Compound & Space group & Method & Remark & Mixing enthalpy with respect to Fmmm Mn2Pt6Ni and Fmmm Fe2Pt6Ni [meV/atom] \\
\hline
MnFePt6Ni & Fmm2 & hybrid DFT (HSE06) & doubtful: it includes the strain energy of another functional's geometry & -3.568 \\